GePbC<sub>3</sub> in R-3m by DFT-HSE06 -> calculated bandgap 0.00 eV
Sr2RuH6 in Fm-3m by WC -> calculated bandgap 2.13 eV
Mg2HgO3 in C2/c by DFT-HSE06 -> calculated bandgap 0.99 eV
Sn<sub>3</sub>Ge<sub>2</sub>C in I-4m2 by DFT-HSE06 -> calculated bandgap 0.00 eV
KSrTlCl<sub>6</sub> in P312 by DFT-PBEsol -> calculated bandgap 2.53 eV
Ti<sub>3</sub>ZnC in Pm-3m by DFT-HSE06 -> calculated bandgap 0.00 eV
MgWRu2 in P4/mmm by PBEsol+SOC -> calculated bandgap 0.00 eV
Ti3Cu3SiGe2 in P-62m, on the lattice of Sc3Cu3SiGe2 by DFT-HSE06 -> calculated bandgap 0.00 eV
CaYPS in R3m by DFT-PBEsol -> calculated bandgap 0.35 eV
9R perovskite BaSiO<sub>3</sub>, +2.4% biaxial strain parallel to (11-20), zero out-of-plane strain by DFT-HSE06 -> calculated bandgap 4.80 eV
BaSeBr in Immm, -4.5% strain along the [010] axis, no transverse cell relaxation by DFT (LDA) -> calculated bandgap 0.90 eV
InGa<sub>2</sub>P<sub>3</sub> in I-4m2, under biaxial strain of -3% in the (001) plane by DFT-HSE06 -> calculated bandgap 1.99 eV
HgBr in I4/mmm, with the lattice vectors of HgCl by HSE06+D3 (remark: doubtful: two programs disagree under rev-vdW-DF2) -> calculated bandgap 2.68 eV
CaRhAlSi<sub>2</sub> in I-4m2 by PBEsol+DMFT -> calculated bandgap 0.00 eV
Cd2Zn3S2Te3 in R3m, at 0.5 GPa by DFT-HSE06 -> calculated bandgap 0.95 eV
Mg<sub>2</sub>Pb<sub>2</sub>SnS<sub>5</sub> in R3m, uniaxial strain ε = +1.2% along [0001] by r²SCAN+rVV10+SOC -> calculated bandgap 0.20 eV
zinc-blende AlP, under biaxial strain of +1% in the (110) plane by DFT-HSE06 -> calculated bandgap 2.26 eV [measured: unstrained AlP (zincblende, F-43m): band gap 2.45 eV (298 K, indirect)]
Ti<sub>6</sub>PtPd in Pm-3 by DFT-HSE06 -> calculated bandgap 0.00 eV
BaSrPd2Zn2 in P-3m1 by DFT-r2SCAN -> calculated bandgap 0.00 eV
NaHF in C2/m by DFT-r2SCAN -> calculated bandgap 7.15 eV
BaAg2ZnSn in Imm2 by HSEsol -> calculated bandgap 0.00 eV
HgTl<sub>2</sub>ClF in I-4m2 by GLLB-SC -> calculated bandgap 3.55 eV
LaHf<sub>2</sub>Zn in P4/mmm by DFT (LDA) -> calculated bandgap 0.00 eV
CdAu<sub>2</sub>Ag<sub>6</sub>Zn<sub>3</sub> in C2/m by HSE12s -> calculated bandgap 0.00 eV
SrCaSn2Te4 in P2/m by DFT-PBEsol -> calculated bandgap 1.01 eV
Ca<sub>2</sub>Ti<sub>2</sub>SnO<sub>8</sub> in C2/m by evGW0@r²SCAN -> calculated bandgap 5.84 eV
InGaP2 in P-4m2, 2 + 2 superlattice by HISS -> calculated bandgap 2.24 eV [measured: InGaP2 (phase not stated): band gap 1.86 eV (lattice-matched to GaAs; varies with ordering)]
BaHgS<sub>2</sub> in R-3m by DFT-HSE06 -> calculated bandgap 3.37 eV
CsK<sub>3</sub>H<sub>4</sub>S<sub>4</sub> in R3m by DFT-PBEsol -> calculated bandgap 2.97 eV
Ti3C2Al in P63/mmc by r²SCAN+rVV10 -> calculated bandgap 0.00 eV [measured: band gap 0 eV (MAX phase, a metal, no gap)]
CaYTiPt<sub>2</sub> in I-4m2, with the lattice vectors of CaScTiPt<sub>2</sub> by DFT-HSE06 -> calculated bandgap 0.00 eV
Cs3RbC4N4 in Fmm2 by DFT-r2SCAN -> calculated bandgap 5.44 eV